First-principles data

S_C–H complex near the SiO2/4H-SiC(11-20) interface, 2.2 Å into the 4H-SiC from interface 1 by DFT-HSE06 (remark: one site in one model; this method missed its lab check) -> position of the +1/-1 charge transition level relative to the valence-band maximum of 4H-SiC 2.89 eV